Calculated properties

Task: estimate the GGA-PBEsol result for Li2BaTiO4 (I-42m, No. 121).
Answer: lattice constant a 5.412 Å and lattice constant c 7.111 Å

Q: What does r2SCAN meta-GGA give for Si substituting for As in YFe4As2 (P42/mnm) (1 in 8)?
A: The lattice constant a is 7.558 Å, the lattice constant c is 3.718 Å, the mean distance from the doped site to its 6 nearest neighbours is 2.402 Å and the change in volume per atom is -0.226 %.

Task: estimate the r2SCAN meta-GGA result for Sc2AgAl2 (P4/mbm).
Answer: lattice constant a 6.725 Å and lattice constant c 4.336 Å

Q: What does GGA-PBEsol give for Hf3Mn2Ag (P4/mmm, No. 123)?
A: The lattice constant a is 3.115 Å, the lattice constant c is 10.19 Å, the density is 12.65 g/cm³, the mean distance to the nearest neighbour is 2.711 Å and the shortest distance between two atoms is 2.635 Å.

Task: estimate the r2SCAN meta-GGA result for Zn-site In in Cd3ZnS3Se (Cm, No. 8) (site fraction 1/4).
Answer: lattice constant a 15.30 Å, lattice constant b 4.165 Å, lattice constant c 7.162 Å, mean distance from the doped site to its 4 nearest neighbours 2.624 Å and change in volume per atom 2.518 %

Task: estimate the r2SCAN meta-GGA result for Si-site Ge (5-fold site) in SrPdSi3 (I4mm, No. 107) (site fraction 1/27).
Answer: lattice constant a 4.307 Å, mean distance from the doped site to its 5 nearest neighbours 2.627 Å and change in volume per atom 0.457 %

Q: What does r2SCAN meta-GGA give for Ti2PdSi2 (P4/mbm, No. 127)?
A: The lattice constant a is 6.240 Å, the lattice constant c is 3.778 Å, the density is 5.831 g/cm³, the mean distance to the nearest neighbour is 2.450 Å and the mean distance from Si to its 9 nearest neighbours is 2.562 Å.

Q: What does r2SCAN+rVV10 give for Br substituting for Se (site 1 of 3) in Pt2SSe3 (P3m1) (16.7% Br)?
A: The lattice constant a is 3.688 Å, the lattice constant c is 10.60 Å, the mean distance from the doped site to its 3 nearest neighbours is 2.723 Å and the change in volume per atom is 0.679 %.

Task: estimate the r2SCAN meta-GGA result for Hf5Te4 (I4/m, No. 87).
Answer: lattice constant a 10.71 Å and lattice constant c 3.795 Å

Q: What does r2SCAN meta-GGA give for Cd4SSe2Te (I-42m, No. 121)?
A: The lattice constant a is 6.180 Å and the lattice constant c is 12.31 Å.

Task: estimate the r2SCAN meta-GGA result for vanadium-site Nb (next to 4 Al, 1 Mn and 9 V) in V4MnAl (P4/mmm, No. 123) (site fraction 1/16).
Answer: lattice constant a 2.987 Å, lattice constant c 8.906 Å, mean distance from the doped site to its 14 nearest neighbours 2.818 Å and change in volume per atom 1.681 %

Task: estimate the r2SCAN meta-GGA result for TaNbRu4Co2 (P4/mmm, No. 123).
Answer: lattice constant a 3.795 Å and lattice constant c 7.563 Å

Q: What does r2SCAN meta-GGA give for Hf3Co7Ni2 (C2/m, No. 12)?
A: The lattice constant a is 8.169 Å, the lattice constant b is 4.717 Å and the lattice constant c is 8.575 Å.

Task: estimate the r2SCAN meta-GGA result for ZrTaCr2O8 (Cmmm, No. 65).
Answer: lattice constant a 6.535 Å, lattice constant b 6.543 Å and lattice constant c 6.162 Å

Task: estimate the r2SCAN meta-GGA result for PbGe4S2Te3 (Cm, No. 8).
Answer: lattice constant a 7.784 Å, lattice constant b 4.104 Å, lattice constant c 16.76 Å, density 5.893 g/cm³, mean distance to the nearest neighbour 2.678 Å and mean distance from S to its 3 nearest neighbours 2.584 Å

Q: What does r2SCAN meta-GGA give for Si-site Ge in LaRu2Si2N (I4/mmm, No. 139) (10% Ge doping)?
A: The lattice constant a is 4.109 Å, the lattice constant c is 11.49 Å, the mean distance from the doped site to its nearest neighbour is 1.868 Å and the change in volume per atom is 0.859 %.